PBE0-D3(BJ)//ωB97X-D3(BJ) run on gas-phase dissociation GaMe(OSiMe3) → Ga(OSiMe3) + CH3 (remark: not checked against measurements) finished: BDE(0 K) = 0.84 eV
r2SCAN-D4//ωB97X-D3(BJ) run on the gas-phase dissociation HfF4(NH3) → HfF3(NH3) + F (remark: not checked against measurements) finished: BDE(0 K) = 7.00 eV